Q: What does PBEsol give for a lone Co adatom on stepped Zr(0001) at the B step (triangular microfacet) (remark: functionals disagree on its spin)?
A: The adatom energy at the step bottom relative to the terrace is -0.568 eV.

Q: What does PBEsol give for a lone Pd adatom on stepped Ir(111) at the B step (triangular microfacet)?
A: The adatom energy at the step bottom relative to the terrace is -0.784 eV.

Task: estimate the PBEsol result for a single V adatom at a close-packed step of V(110) (remark: functionals disagree on its spin).
Answer: adatom energy at the step bottom relative to the terrace -0.887 eV

Task: estimate the r²SCAN+rVV10 result for a single Sb adatom at a close-packed step of Ta(110) (remark: the program warned about an electronic state; the slab's magnetism may be an artefact).
Answer: adatom energy at the step bottom relative to the terrace -0.834 eV

Task: estimate the PBEsol result for a single Pt adatom at a close-packed step of Au(100) (remark: the adatom is metastable, as it's lower once it enters or rearranges the surface).
Answer: adatom energy at the step bottom relative to the terrace -0.263 eV

Q: What does r²SCAN+rVV10 give for a single Ta adatom at an A step (with a square microfacet) of Rh(111) (remark: the adatom is metastable, as it's lower once it enters or rearranges the surface; the slab's magnetism may be an artefact)?
A: The adatom energy at the step bottom relative to the terrace is -1.271 eV.

Task: estimate the RPBE result for the Mn monomer at an A step (square microfacet) on Ru(0001).
Answer: adatom energy at the step bottom relative to the terrace -0.837 eV

Q: What does RPBE give for the Zr monomer at an A step (square microfacet) on Re(0001)?
A: The adatom energy at the step bottom relative to the terrace is -1.017 eV.

Task: estimate the r²SCAN+rVV10 result for a single Fe adatom at a close-packed step of Nb(110) (remark: the adatom is metastable, as it's lower once it enters or rearranges the surface; the slab's magnetism may be an artefact).
Answer: adatom energy at the step bottom relative to the terrace -0.747 eV

Q: What does RPBE give for the Mn monomer at an A step (square microfacet) on Ag(111) (remark: the adatom is metastable, as it's lower once it enters or rearranges the surface)?
A: The adatom energy at the step bottom relative to the terrace is -0.530 eV.